Calculations on monoclinic Br2 H1 La1 O1 (No. 11) with r²SCAN+rVV10 yield a mean electron effective mass of 1.50 electron masses. With r²SCAN+rVV10, we obtain for Pb3O2(TeO3) (Cmc21) a mean electron effective mass of 1.20 electron masses. Calculations on tetragonal ordered Ba0.8Ca0.2F2 (No. 87) with r²SCAN yield a mean electron effective mass of 0.56 electron masses. Calculations on monoclinic F5 Li1 Te1 (No. 9) with r²SCAN yield a mean electron effective mass of 1.50 electron masses. With r²SCAN+rVV10, we obtain for cubic Cs2 I6 Pu1 (No. 225) a mean electron effective mass of 3.90 electron masses. With r²SCAN+rVV10, we obtain for orthorhombic Ag2 Mn1 Se4 Si1 (No. 31) a mean electron effective mass of 0.25 electron masses. Calculations on monoclinic O4 Sn1 Zr1 (No. 15) with r²SCAN yield a mean electron effective mass of 0.76 electron masses. Calculations on tetragonal Rb2 Si1 Te4 Zn1 (No. 121) with r²SCAN+rVV10 yield a mean electron effective mass of 0.38 electron masses. With r²SCAN+rVV10, we obtain for trigonal Ca1 Li2 Sb2 Sr1 (No. 164) a mean electron effective mass of 0.41 electron masses. Calculations on larsenite (PbZnSiO4) with r²SCAN yield a mean electron effective mass of 0.85 electron masses. Calculations on orthorhombic La4 N5 Pr1 (No. 71) with r²SCAN yield a mean electron effective mass of 0.22 electron masses. With r²SCAN, we obtain for orthorhombic F7 Hf1 K1 Pd1 (No. 52) a mean electron effective mass of 50.00 electron masses. Calculations on cubic K4 O12 Pu3 Zr1 (No. 229) with r²SCAN yield a mean electron effective mass of 29.00 electron masses. With r²SCAN, we obtain for trigonal Cu2 P2 Th1 (No. 164) a mean electron effective mass of 0.29 electron masses. With r²SCAN, we obtain for gamma-CuMoO4 (No. 2) a mean electron effective mass of 5.40 electron masses. Calculations on orthorhombic K1 P1 Pb1 S4 (No. 62) with r²SCAN+rVV10 yield a mean electron effective mass of 0.81 electron masses.